First-principles data

Sr8RhSi2O14 [C2, monoclinic], (100) slab, terminated by O over O and Sr
functional: DFT-r2SCAN
empty surface states below conduction bottom: 0.15 eV
tensile surface stress averaged over directions: 0.4 N/m

ilmenite-type manganese metagermanate, (0001) slab, terminated by Mn over 3 O
functional: r²SCAN+U
empty surface states below conduction bottom: 0.16 eV
tensile surface stress averaged over directions: -0.9 N/m

CsNiCl3 [P63/mmc], (11-20) surface, ending in half a plane of CsNiCl over Cl
functional: r²SCAN+U+rVV10
empty surface states below conduction bottom: 1.08 eV
tensile surface stress averaged over directions: 0.1 N/m

Ba3Zr2Se7 [I4/mmm], (001) surface, ending in Se over Ba
functional: r²SCAN+rVV10
empty surface states below conduction bottom: 0.17 eV
tensile surface stress averaged over directions: 0.5 N/m

europium(III) tungstate [C2/c, monoclinic], (001) slab, terminated by O over WO
functional: DFT-r2SCAN
empty surface states below conduction bottom: 0.13 eV
tensile surface stress averaged over directions: 1.3 N/m

BiMnO(AsO4) [P-1, triclinic], (001) slab, terminated by O over As
functional: r²SCAN+U
empty surface states below conduction bottom: 0.18 eV
tensile surface stress averaged over directions: 2.0 N/m

Ba3Y4O9 [R32, rhombohedral], (0001) slab, terminated by Y over 3 O
functional: DFT-r2SCAN
empty surface states below conduction bottom: 2.34 eV
tensile surface stress averaged over directions: -2.2 N/m

MnFeO(BO3) [Pnma, orthorhombic], (010) slab, terminated by MnFeO(BO3) over MnFeO(BO3)
functional: r²SCAN+U
empty surface states below conduction bottom: 0.45 eV
tensile surface stress averaged over directions: 2.1 N/m

PtP2O6 [Pmna, orthorhombic], (001) slab, terminated by half a plane of O over 2 O and PtP2
functional: DFT-r2SCAN
empty surface states below conduction bottom: 2.03 eV
tensile surface stress averaged over directions: 0.9 N/m

LiSrP [P63/mmc, hexagonal], (10-11) slab, terminated by half a plane of Sr over Li
functional: DFT-r2SCAN
empty surface states below conduction bottom: 0.46 eV
tensile surface stress averaged over directions: 1.0 N/m

CuIrSiS4 [Imma], (101) surface, ending in half a plane of Si over Cu
functional: DFT-r2SCAN
empty surface states below conduction bottom: 1.27 eV
tensile surface stress averaged over directions: -0.3 N/m

Sr3Sc2O6 [I4/mmm, tetragonal], (103) slab, terminated by Sr over 2 O
functional: DFT-r2SCAN
empty surface states below conduction bottom: 0.51 eV
tensile surface stress averaged over directions: 1.0 N/m